Formula  Symmetry  Theory  Largest clamped electro-optic coefficient [pm/V]  max. n³r^S/ε (ε parallel to the field) [pm/V]  Maximum clamped electro-optic figure of merit n³r [pm/V]
BaGa2GeS6  P1  at 0 K, r2SCAN  4.88  4.53  58.6